First-principles data

Task: estimate the r²SCAN+SOC result for TiIrAu(100) surface in C2/m, monoclinic (film thickness 17.4 Å).
Answer: density of states within about 0.2 eV of the Fermi level 0.702 states/eV per atom

Q: What does r²SCAN give for Zn-site P in kesterite-type copper zinc germanium sulfide (1 of 5 replaced)?
A: The substitution energy is 3.94 eV.

Task: estimate the HISS result for the (11-20) surface of NbWSi2C4 in P3m1 (4.7 Å film).
Answer: density of states within about 0.2 eV of the Fermi level 0.132 states/eV per atom

Q: What does r²SCAN+rVV10+SOC give for the (11-20) surface of Sc4RhInGa2 in R-3m (7.1 Å film)?
A: The work function is 4.07 eV.

Q: What does PET-OMAD-S (machine-learned potential) give for MgGa₃(111) surface in Pm3̄m, cubic (film thickness 7.2 Å)?
A: The surface energy is 0.55 J/m2.

Task: estimate the HISS result for the (11-20) surface of AgCuAl4 in P3m1 (4.2 Å film).
Answer: theoretical band gap 0.00 eV

Q: What does GGA-PBEsol give for Zn-site Sc in chalcopyrite zinc tin arsenide (25% Sc doping)?
A: The theoretical gap between filled and empty levels is 0.000 eV.

Q: What does HSE give for Ti₄Co₅Ag(110) surface in P4/mmm, tetragonal (film thickness 8.4 Å)?
A: The density of states within about 0.2 eV of the Fermi level is 0.415 states/eV per atom.

Task: estimate the r²SCAN result for UWB₄ in Cmmm, orthorhombic.
Answer: density of states within about 0.4 eV of the Fermi level 0.476 states/eV per atom and spin polarisation near the Fermi level 27.58 %

Q: What does r²SCAN give for the (001) surface of RhNi3 in Pmmn (8.8 Å film)?
A: The surface energy is 2.24 J/m2.

Q: What does GW (G0W0 from r²SCAN) give for a neutral Zr-on-Ti antisite defect in ZrTi₂O₆ in C2, monoclinic (cell size N_atoms = 36)?
A: The theoretical widest gap near the Fermi level is 6.615 eV and the theoretical gap between filled and empty levels is 6.615 eV.

Task: estimate the HSE result for the (100) surface of AlTiTaO6 in P42nm (4.6 Å film).
Answer: theoretical smallest direct gap 4.977 eV

Q: What does r²SCAN+rVV10 give for a sheet of GeTe in R-3m (4 layers)?
A: The mean distance to the nearest neighbour is 2.747 Å, the height between the outermost atoms is 29.31 Å and the mean spacing of the layers is 8.172 Å.

Task: estimate the GGA-PBEsol result for a neutral Mg vacancy in RbMg4Bi3 in P4/mmm (32-atom cell, from the pure elements) (remark: doubtful).
Answer: defect formation energy 1.59 eV

Task: estimate the N12 result for a neutral Al vacancy defect in Sr₂RuAlO₆ in Fm3̄m, cubic (cell size N_atoms = 40) (remark: not the ground state; doubtful: the moment doesn't fit the electron count, so bands are partly filled on this k-mesh).
Answer: net spin moment of the cell 5.553 μB and largest spin moment on one atom 0.999 μB

Task: estimate the PET-OMAD-S+D3(BJ) (machine-learned potential) result for SiSTe in P2₁/c, monoclinic.
Answer: energy of formation -0.34 eV/atom

Task: estimate the HSE result for SrNiAl₂(112̄0) surface in R3m, rhombohedral (film thickness 8.4 Å).
Answer: theoretical band gap 0.00 eV

Q: What does r²SCAN give for a neutral C-on-Cd antisite in CdCoC2O6 in R-3 (40-atom cell, from the pure elements)?
A: The defect formation energy is 7.46 eV.

Q: What does r²SCAN+rVV10+SOC give for N-site O in ZnPbTi₄N₂ in P6̄m2, hexagonal (12.5% O doping)?
A: The density of states within about 0.4 eV of the Fermi level is 0.561 states/eV per atom.

Task: estimate the r²SCAN+D3(BJ) result for ordered In₀.₆₂₅Ga₀.₃₇₅Se₀.₆₂₅S₀.₃₇₅ in P3m1, trigonal.
Answer: lattice constant a 3.855 Å and lattice constant c 32.92 Å

Q: What does HSE give for CaRh₂Ge₂(100) surface in P4/nmm, tetragonal (film thickness 8.4 Å)?
A: The theoretical band gap is 0.00 eV.

Q: What does GGA-PBEsol give for a neutral In vacancy (next to 2 Zn) in Sr2ZnIn2 in C2/m (30-atom cell)?
A: The density of states within about 0.4 eV of the Fermi level is 0.680 states/eV per atom.

Task: estimate the HSE result for Au-site Ag in ZrAu in P4/mmm, tetragonal (1 of 16 replaced).
Answer: density of states within about 0.4 eV of the Fermi level 0.869 states/eV per atom

Q: What does SevenNet-l3i5+D3(BJ) (machine-learned potential) give for a neutral N vacancy in YTiNO2 in I212121 (40-atom cell, from the pure elements)?
A: The defect formation energy is 3.34 eV.